* O vacancy near the amorphous ZrO<sub>2</sub>/amorphous Al<sub>2</sub>O<sub>3</sub> interface, distance to interface 2 = 4.1 Å, in a-ZrO<sub>2</sub>, Zr coordination number 3: r²SCAN (remark: one site in one model; the glass itself may hold the carrier; not converged with the cell's size; a lower structure may be missing; the same calculation in HSE06 missed its lab check) transition level above valence band of amorphous ZrO2 (+2/0) 3.51 eV